r2SCAN run on rutile GeO₂ in P4₂/mnm, N substituting for O, net spin 0 μB at charge +3 and 1 μB at charge +2 (remark: it has rearranged away from the named sites; one charge is never the lowest (negative U); the same atoms are lower as another defect; one vibration describes it poorly; one charge would lose its carrier to a band; such barriers missed their lab check, and real ones can be far lower) finished: Eb,p (classical, CC diagram, q = +2 before capture) = 1.21 eV
r2SCAN run on diamond cubic Si, Si self-interstitial, net spin 1 μB at charge +1 and 0 μB at charge 0, in a metastable form at charge 0 (remark: one charge is never the lowest (negative U); one vibration describes it poorly; from an extrapolated curve; such barriers missed their lab check, and real ones can be far lower) finished: Eb,n (classical, CC diagram, q = +1 before capture) = 0.07 eV, Eb,p (classical, CC diagram, q = 0 before capture) = 0.00 eV